First-principles data

Formula	Space group	Case	Method	Remark	Result
Zr3GaN(110) surface	No. 63	film thickness 12.9 Å	LDA	-	near-Fermi-level density of states (DOS, window half-width ≈ 0.2 eV) 0.788 states/eV per atom
SrSiAs2O8	No. 12	-	HSE06	doubtful	mh* (harmonic average over directions) 1.907 m_0